First-principles data

According to DFT-r2SCAN, Sr2AgB2S6 (space group #12) has an E_form of -1.15 eV per atom.
At the r²SCAN+D3(BJ) level, a neutral Cu-on-La antisite in SrLaCuTe3 (space group P-1) (36-atom cell) (remark: doubtful: the moment doesn't fit the electron count, so bands are partly filled on this k-mesh) shows a total magnetic moment per cell of 1.061 μ_B and a max. atomic spin moment m_s of 0.208 μ_B.